According to r2SCAN on HSE06 geometries, an As–Ge defect pair (As_Si–Ge_Si) in low quartz (silica) (charge 0, spin 1/2, about C1 symmetry, nucleus: O with 1 Ge at 1.75 Å and 1 As at 1.86 Å, 1.86 Å from the atom with the most spin) (remark: this charge is never the stable one) has a ¹⁷O C_Q of 6.72 MHz and a site spin magnetisation (Voronoi-cell integration) of 0.289 electrons. According to DFT-HSE06, a Be interstitial (Be_i) in α-alumina (in the lowest-energy configuration along its migration path) (remark: not checked against measurements) has a lowest principal value of the defect elastic dipole, q = +2, Fermi energy at the valence-band maximum (expansion positive) of -4.0 eV, an intermediate principal value of the elastic dipole tensor (positive = expansive) for charge state +2, Fermi level at the VBM of -4.0 eV and a P_max(q = +2, E_F = E_VBM), largest eigenvalue of the elastic dipole tensor (positive = expansion) of 28.9 eV. At the PBE0-D3(BJ)//ωB97X-D3(BJ) level, gaseous In(OEt) (name: ethoxoindium) (remark: not checked against measurements) shows an ionization energy without geometry relaxation of 8.41 eV, an adiabatic ionization energy of 8.06 eV, an AEA of 0.25 eV and a negative-ion vertical detachment energy of 0.31 eV. According to HSE06 + Boltzmann transport with a constant mean free path, Sc3Rh5B2 [P4/mbm] (at the r2SCAN equilibrium geometry) (remark: not checked against measurements) has a three-axis average of the transverse orbital MR at a field-mean free path product of 100 T nm of 3.1 %, a three-axis average of the transverse orbital MR at a field-mean free path product of 1000 T nm of 62 %, a longitudinal orbital MR ratio [ρ(B) − ρ(0)]/ρ(0) at Bℓ = 100 T nm, three-axis mean of 1.7 % and a longitudinal orbital MR ratio [ρ(B) − ρ(0)]/ρ(0) at Bℓ = 1000 T nm, three-axis mean of 40 %. At the DFT-r2SCAN level, an H atom (neighbours Ga at 1.55 Å (which has 3 O); nearest O at 2.72 and 2.72 Å) at an O vacancy holding one H (charge -1; as H on metal; the missing O was bonded to 2 Ga and 1 Zn; nearest metals Ga at 2.0 Å, Ga at 2.2 Å, In at 2.6 Å, Zn at 2.6 Å and Ga at 3.3 Å) in a-InGaZnO4 (low density, 5.24 g/cc) (remark: such values missed their lab check, which had only other elements; a learned potential made the glass; it may ionize in a larger cell; metals trap two of the electrons, and in HSE06 such forms are almost never as stable as charge +1) shows a nuclear quadrupole coupling constant C_Q of ²H of 0.080 MHz and an electric field gradient asymmetry parameter of 0.03. At the DFT-r2SCAN level, an O atom (bonded to 4 In; to 3 In without the defect; 2.40 Å from the defect) at an O vacancy holding one H (charge -1; as H on metal; the missing O was bonded to 4 In; nearest metals In at 1.8 Å, In at 2.0 Å, In at 2.6 Å, In at 2.8 Å and In at 3.4 Å) in a-InGaZnO (In:Ga:Zn = 4:1:1) (remark: such values missed their lab check; a learned potential made the glass; it may ionize in a larger cell; metals trap two of the electrons, and in HSE06 such forms are almost never as stable as charge +1) shows a ¹⁷O quadrupole coupling constant (C_Q) of 2.45 MHz and an electric field gradient asymmetry parameter of 0.33. At the DFT-r2SCAN level, a Nb–H defect pair (Nb_Zr–H_i) in m-zirconia (charge -1, C1 symmetry, local vibrational mode: the highest of 3, mainly a stretch of Nb-H) shows a harmonic wavenumber of 1732 1/cm and a harmonic LVM frequency ω after D-for-H substitution at the defect of 1235 1/cm. At the PBEsol with spin–orbit coupling + Landauer transport level, the fcc Cu(111) / fcc Ir(111) junction (listed from the bottom up, matched at 16:13 surface cells, strained by up to 1.6%, each crystal's close-packed rows turned from the last one's by 14°) (remark: the same calculation in r2SCAN missed its lab check; an idealized interface) shows a specific resistance of 0.571 fΩ m², a ⟨R⟩ for electrons impinging from the bottom Cu lead of 31.2 %, a mean reflection coefficient for electrons arriving from the top Ir layer of 56.4 % and a Landauer G/A of 0.7675 ×10¹⁵ S/m². According to PBEsol on rescaled r2SCAN geometries, a freestanding [100]-oriented nanowire, 0.78 nm in diameter, of cobalt monosilicide [P2_13] (20 atoms/cell, cell formula Co10Si10) (remark: functionals differ widely on its moments) has a largest local magnetic moment on any atom of 0.43 μ_B, a minimum local magnetic moment (negative if antiparallel to the largest) of -0.07 μ_B and a net magnetic moment per 20-atom cell (sum of atomic moments) of 0.85 μ_B. According to rev-vdW-DF2//r2SCAN+rVV10, the etch step (*Si)SiH3 + H(g) → *Si• + SiH4(g) (H• breaking the last Si-Si back bond; once the site has reacted with 2 H2) on Si0.5Ge0.5(100)-(2×1) surface, each dimer atom capped by one H (initial bonded neighbors of one Si at the site: H 1.49 Å, H 1.49 Å, H 1.49 Å, Si 2.35 Å, 1.22 nm² slab cell) (remark: r2SCAN+rVV10 missed its lab check on barriers; no saddle was found; one random arrangement of the alloy; semilocal DFT tends to lower or remove radicals' barriers) has an overall activation energy with desorption included, taken as the largest climb from any state to a later one of 0.25 eV. According to PBEsol + Boltzmann transport, ScRh3 [Pm-3m] (remark: the same calculation in r2SCAN missed its lab check) has a resistivity due to electron-phonon scattering at 295 K of 13.8 uOhm cm, a resistivity due to electron-phonon scattering at 373 K of 17.8 uOhm cm and a resistivity due to electron-phonon scattering at 673 K of 32.6 uOhm cm. According to CCSD(T)//ωB97X-D3(BJ), the gas-phase dissociative ionization e⁻ + S(O)H2 → S(O)H⁺ + H + 2 e⁻ (remark: not checked against measurements) has a thermodynamic threshold (T = 0 K) of 12.31 eV. At the rev-vdW-DF2 level, IrF5/IrSi(011), Si-terminated, axes b < a < c (remark: this method missed its lab check on binding energies; some starts fell apart, so it may be short-lived) shows a G_ads (harmonic), 10 Pa, 200 °C of -4.26 eV, a G_ads (harmonic), 10 Pa, 300 °C of -3.96 eV and a G_ads (harmonic), 10 Pa, 400 °C of -3.67 eV. At the DD-PBE0 on HSE06 geometries level, a Ta interstitial (Ta_i) in silicon (charge +2, spin 3/2, about Td symmetry, nucleus: Si with 4 Si at 2.34 to 2.36 Å, 4.83 Å from the atom with the most spin, mean of 4 alike) (remark: sensitive to the k-mesh) shows a site spin magnetisation (Voronoi-cell integration) of 0.030 electrons. According to DFT-HSE06, interstitial C near the interface of SiO2 on the polar faces of 4H-SiC (0.5 Å into the 4H-SiC from interface 1, the Si face, (0001), of 4H-SiC against SiO2, bonded to 2 C + 1 Si at charge +2, bonded to 1 C + 3 Si at charge -2) (remark: one site in one model; shallow levels aren't counted; a lower state of another sort isn't counted) has a stable charge state at the VBM of 4H-SiC of 2 e and a most stable charge state when E_F lies at the CBM of 4H-SiC of -1 e. At the r2SCAN on r2SCAN+rVV10 geometries level, one Xe atom in amorphous hydrogenated silicon carbonitride (a-SiCN:H) containing 21 at.% hydrogen (Si46N32C26H28 model) (at the limiting constriction of one cell, ringed by 11 Si, 5 C and 6 N atoms, centre 1.83 Å from the nearest atom of the unperturbed matrix, nearest contact Xe–H at 2.49 Å) (remark: not checked against measurements; the glass is a bond-switching model) shows a gas permeation barrier, taken as the maximum insertion energy along the easiest path through the glass with respect to the free gas of 2.05 eV. According to ωB97M-V/C-PCM//B3LYP-D4, Si nitride Si-N bond cleavage by H2F3⁻ (Si(NH2)2F-NHSiH3 cluster, aqueous phase) (1 M etchant, 3 more waters treated explicitly, associative channel) (remark: this method missed its lab check; probably overstates the barrier, as another protonated group would leave first; ωB97M-V's Si-N barriers are far below those from measured etch rates) has a largest free energy barrier at 25 °C measured from the reactants or any preceding minimum of 50.3 kJ mol⁻¹ and a decadic logarithm of the Eyring–Polanyi rate per bond in s⁻¹ at 25 °C with etchant at 1 mol dm⁻³ of 4.0. According to r2SCAN+rVV10, a wurtzite-type Al0.67Sc0.33N(0001) capacitor with Ti-terminated TiN(111) electrodes at zero bias (8 cation planes thick, ordered alloy with zigzag chains of the rarer cation, rock-salt TiN strained to fit the film, single domain, with 1/3 N added for each outermost cation at its top interface, polarized toward the top interface, planes counted from the interface that the polarization points away from) (remark: not checked against measurements; the electrode is strained by up to 5.6%) has an average cation Bader charge in cation layer 1 of 2.14 e, an average cation Bader charge in cation layer 2 of 2.23 e, an average cation Bader charge in cation layer 3 of 2.23 e, an average cation Bader charge in cation layer 4 of 2.23 e, an average cation Bader charge in cation layer 5 of 2.22 e and an average cation Bader charge in cation layer 6 of 2.22 e. At the r2SCAN-D4//ωB97X-D3(BJ) level, the gas-phase dissociative ionization e⁻ + GaMe2(OSiH3) → GaMe(OSiH3) + CH3⁺ + 2 e⁻ (remark: not checked against measurements) shows a thermodynamic threshold (T = 0 K) of 13.08 eV. According to scalar-relativistic r2SCAN, an isolated neutral Fe–Te atom pair (screened-to-unscreened ratio of the internuclear potential, for the lowest state found) (remark: not checked against measurements) has a screening function χ at an internuclear separation of 0.3 Å of 0.130, a screening function χ at an internuclear separation of 0.35 Å of 0.103, a screening function χ at an internuclear separation of 0.4 Å of 0.0822, a screening function χ at an internuclear separation of 0.45 Å of 0.0667, a screening function χ at an internuclear separation of 0.5 Å of 0.0535 and a screening function χ at an internuclear separation of 0.6 Å of 0.0343. According to r2SCAN+rVV10 on rescaled r2SCAN geometries, a B interstitial (B_i) in titanium carbide [Fm-3m] (B2H6/H2 atmosphere at 1 bar per gas, in the absence of compound formation) (remark: not checked against measurements) has a log10 of the boron solubility (atoms per host atom) at 100 °C of -19.6, a log10 of the boron solubility (atoms per host atom) at 400 °C of -8.7 and a log10 of the boron solubility (atoms per host atom) at 800 °C of -3.5. According to a mean-field microkinetic model on r2SCAN+rVV10//rev-vdW-DF2 (worse than guessing on published processes), the Ir-on-Ir(111) thermal ALD recipe (pulse 1: Ir(MeCp)(1,5-cyclooctadiene), pulse 2: HI, pulse 3: H2) (doses: 10 Pa for 2 s then 100 Pa for 10 s then 100 Pa for 10 s, with 5 s purges, cod: 1,5-cyclooctadiene) (remark: this model missed its lab check; the model has no sink for the precursor's carbon, so any that stays limits growth) has a lower bound of the atomic layer deposition temperature window, scanned over 50–400 °C of 325 °C. According to r2SCAN-D4//ωB97X-D3(BJ), Cl⁻ production by DEA to gas-phase GaCl3(CO) with GaCl2(CO) as the neutral fragment (remark: not checked against measurements) has a thermodynamic threshold (T = 0 K) of 0.67 eV. At the ωB97M-V//PBE0-D3(BJ) level, the gas-phase reaction AlCl2(OAc) → AlCl2 + OAc (remark: not checked against measurements) shows a BDE at 298 K of 587.1 kJ mol⁻¹, a Gibbs energy change on reaction at 298 K and 1 bar of 530 kJ mol⁻¹, a Gibbs energy change on reaction at 500 K and 1 bar of 490 kJ mol⁻¹ and a Gibbs energy change on reaction at 700 K and 1 bar of 451 kJ mol⁻¹. According to ωB97X-D3(BJ), gaseous AlHPh (name: hydrido(phenyl)aluminium) has a Hirshfeld charge on Al of 0.34 e, a Hirshfeld charge of the lone H atom attached to the central Al atom of -0.16 e, a Hirshfeld charge on the phenyl ligand of -0.17 e, a Hirshfeld spin population on the Al atom of 0.81, a spin population (Hirshfeld) of the terminal hydrogen attached to the central aluminum of 0.09 and a Hirshfeld spin population on the phenyl ligand of 0.10. According to PBEsol on r2SCAN geometries, V_Ta at the (112) CTB (coherent twin boundary) in tantalum [Im-3m] (with an in-plane translation away from the ideal structure) (remark: not checked against measurements; the reference site may not be converged; may be too low, as whole planes slid) has a segregation energy at the site closest to the fault plane (negative = bound) of -0.058 eV and a minimum segregation energy among sites near the fault, negative if attractive of -0.410 eV. At the PBE0-D3(BJ) level, gaseous Nb(OtBu)5 shows a minimum Nb-O distance from the central atom to a ligand of 1.884 Å, a longest niobium-oxygen distance from centre to ligand of 1.916 Å, a q(Nb) of the central atom, IAO of 1.79 e and a Bader partial charge on the Nb centre of 2.89 e. At the PBEsol on rescaled r2SCAN geometries level, a freestanding [111]-oriented nanowire, 0.57 nm in diameter, of copper [Fm-3m] (14 atoms/cell) shows a density of states at the Fermi level of 0.478 states/(eV atom). At the RPBE on rescaled r2SCAN geometries level, an isolated 0.67 nm thick (110) slab of molybdenum [Im-3m] (3-atomic-layer-thick film) shows a density of states at the Fermi level of 0.961 states/(eV atom). At the rev-vdW-DF2 on r2SCAN+rVV10 geometries level, single W atom on freestanding pristine monolayer MoTe2 in the 1H phase (remark: not checked against measurements; assumes that the spin changes freely) shows an out-of-plane migration barrier through the layer, starting at the deepest site of 4.42 eV. At the transition-state theory on optB88-vdW//r2SCAN+rVV10 level, tris(acetylacetonato)ruthenium adsorbed on amorphous WO3 with 4.1 OH per nm² (a model of tungsten's native oxide) (1.46 nm² cell) (remark: not checked against measurements; one patch of a glass that a learned potential made) shows an Arrhenius E_a for molecular desorption at 250 °C of 1.67 eV, a lg(k_des/s⁻¹), molecular desorption, T = 150 °C of 0.0, a lg(k_des/s⁻¹), molecular desorption, T = 250 °C of 3.8, a lg(k_des/s⁻¹), molecular desorption, T = 350 °C of 6.4 and a lg(k_des/s⁻¹), molecular desorption, T = 450 °C of 8.2. According to DD-PBE0 on HSE06 geometries, Li on the Ga site (Li_Ga) in gallium nitride (charge -1, spin 1/2, about C3v symmetry, nucleus: Ga with 4 N at 1.94 to 1.95 Å, 4.37 Å from the atom with the most spin, mean of 6 alike) (remark: the isotropic part lacks core polarization) has a Fermi contact term for ⁶⁹Ga of -7.18 MHz and an anisotropic part (A∥ − a_iso)/2 of the ⁶⁹Ga hyperfine interaction of 0.87 MHz.